monoclinic BiSb3Te6 (Cm, No. 8) by HISS (remark: doubtful: it includes the strain energy of another functional's geometry) => Sb2Te3–Bi2Te3 mixing energy (P-3m1 endmembers as reference) 0.506 meV/atom